harmonic transition-state theory on r2SCAN+rVV10//rev-vdW-DF2 predicts that the decomposition of adsorbed Si(CH3)(OC(CH3)(CHC(CH3)(O))) to adsorbed SiOC(CH3)(CHC(CH3)(O)) and adsorbed CH3 on Ni(111) (remark: the same calculation in rev-vdW-DF2 missed its lab check on barriers) has a log10 of the forward rate constant in s⁻¹ (200 °C) of -3.6, a log10 of the forward rate constant in s⁻¹ (300 °C) of -0.6, a log10 of the forward rate constant in s⁻¹ (400 °C) of 1.4 and a log10 of the backward rate constant in s⁻¹ (300 °C, per site at unit coverages) of 4.9.
harmonic transition-state theory on optB88-vdW//rev-vdW-DF2 predicts that SiH2OC(CH3)(CHC(CH3)(O))* → SiHOC(CH3)(CHC(CH3)(O))* + H* on Mo(321) (remark: the same calculation in rev-vdW-DF2 missed its lab check on barriers) has a log10 of the forward rate constant in s⁻¹ (200 °C) of 12.1, a log10 of the forward rate constant in s⁻¹ (300 °C) of 12.4, a log10 of the forward rate constant in s⁻¹ (400 °C) of 12.5 and a log10 of the backward rate constant in s⁻¹ (300 °C, per site at unit coverages) of 7.3.